{"compound": "CdBeS2", "space_group": "Pmc21", "method": "DFT (r2SCAN)", "NLO coefficient d_powder [pm/V]": 5.99, "maximum SHG coefficient d for parallel pump and harmonic polarizations [pm/V]": 12.2, "Miller δ [pm/V]": 0.075}
{"compound": "Cd2SnGeP4", "space_group": "I-4", "method": "DFT (r2SCAN)", "NLO coefficient d_powder [pm/V]": 110, "maximum SHG coefficient d for parallel pump and harmonic polarizations [pm/V]": 151, "Miller δ [pm/V]": 0.117}